crystal  case  method  zero-point energy [eV]
gaseous P(O)H2  name: dihydridooxophosphorus  ωB97X-D3(BJ)  0.544